Simulation summary

Pt on Si's site in 4H-SiC (P63mc) (4H polytype, charge +1, spin 1/2, on the hexagonal site of Si, about Cs symmetry, nucleus: C with 4 Si at 1.87 to 1.89 Å, 4.77 Å from the atom with the most spin, mean of 2 alike) was studied in HSE06, where its ¹³C isotropic hyperfine parameter a_iso equals 12.6 MHz, its dipolar ¹³C hyperfine coupling constant T (A∥ = a_iso + 2T) equals 1.90 MHz, its net unpaired spin inside the atomic Voronoi polyhedron equals 0.019 electrons, its local s-channel spin population (PAW-sphere projection) equals 0.002 electrons and its PAW-sphere p spin population of the atom equals 0.010 electrons. The (Mg_{C}–Be_{C}) defect complex in cubic diamond (carbon) (charge 0, spin 1, about C3v symmetry, nucleus: C with 4 C at 1.51 to 1.55 Å, 1.51 Å from the atom with the most spin, mean of 6 alike) was studied in HSE06, where its ¹³C isotropic hyperfine parameter a_iso equals -5.13 MHz, its dipolar ¹³C hyperfine coupling constant T (A∥ = a_iso + 2T) equals 1.42 MHz, its net unpaired spin inside the atomic Voronoi polyhedron equals 0.010 electrons, its local s-channel spin population (PAW-sphere projection) equals -0.001 electrons and its PAW-sphere p spin population of the atom equals 0.001 electrons.